First-principles data

At the DFT-PBEsol level, adsorbed atomic O on the (111) surface of Co (Fm-3m) (unreconstructed, with the B step (close-packed, with a triangular microfacet), on the vicinal (332) surface with terraces 11.3 Å wide, one O per 7.3 Å of step, with O at the step, in an hcp hollow, bonded to 1 Co of the step's edge and 2 Co of the terrace) shows a vertical position with respect to the bulk-terminated step edge (positive upward) of 1.10 Å, a signed horizontal distance from the ideal, unrelaxed step edge (downhill positive) of -1.34 Å and a d_min(O-Co) of 1.82 Å.
At the DFT-PBEsol level, the solute Ag on the (111) surface of Al (Fm-3m) (unreconstructed, with the B step (close-packed, with a triangular microfacet), on the vicinal (332) surface with terraces 13.1 Å wide, one Ag per 8.5 Å of step, with Ag in place of a step-edge Al atom) shows a vertical position with respect to the bulk-terminated step edge (positive upward) of -0.18 Å, a signed horizontal distance from the ideal, unrelaxed step edge (downhill positive) of -0.32 Å and a d_min(Ag-Al) of 2.65 Å.
According to DFT-PBEsol, adsorbed atomic Br on the (111) surface of Cu (Fm-3m) (unreconstructed, with the B step (close-packed, with a triangular microfacet), on the vicinal (332) surface with terraces 11.7 Å wide, one Br per 7.6 Å of step, with Br at the step, bonded to 1 Cu of the step's edge and 1 Cu of the terrace) has a vertical position with respect to the bulk-terminated step edge (positive upward) of 0.42 Å, a signed horizontal distance from the ideal, unrelaxed step edge (downhill positive) of 2.29 Å and a d_min(Br-Cu) of 2.38 Å.
According to DFT-PBEsol, the solute element In at the (111)-oriented free surface of Rh (Fm3̄m) (unreconstructed, with the B step (close-packed, with a triangular microfacet), on the vicinal (332) surface with terraces 12.3 Å wide, one In per 8.0 Å of step, with In in place of a step-edge Rh atom) has a vertical position with respect to the bulk-terminated step edge (positive upward) of 0.19 Å, a signed horizontal distance from the ideal, unrelaxed step edge (downhill positive) of 0.08 Å and a d_min(In-Rh) of 2.73 Å.